Calculated properties

Crystal, System, Theory, Remark, "Decadic logarithm of the rate per available site in 1/s, from the gas phase over the barrier, at 1 Torr and 100 °C", "Decadic logarithm of the rate per available site in 1/s, from the gas phase over the barrier, at 1 Torr and 200 °C", "Decadic logarithm of the rate per available site in 1/s, from the gas phase over the barrier, at 1 Torr and 300 °C", "Decadic logarithm of the rate per available site in 1/s, from the gas phase over the barrier, at 1 Torr and 400 °C", log10 of the rate constant in s⁻¹ from the adsorbed state at 100 °C, log10 of the rate constant in s⁻¹ from the adsorbed state at 200 °C
α-cristobalite SiO2(101) with 4.9 Q3 silanols (single Si-OH) per nm², "reaction O-Fe(acac)2* + H2O → O-Fe(OH)(acac)* + Hacac (co-reactant's ligand exchange; following O-H* + Fe(acac)3 → O-Fe(acac)2* + Hacac; the grafted Fe is bonded to one O of the surface), 1.63 nm² simulation cell", transition-state theory on RPBE//r²SCAN+rVV10, r2SCAN+rVV10 missed its lab check on barriers; a higher saddle may lie on the way; a lower path may exist, -1.2, -0.7, -0.4, -0.1, 6.3, 7.6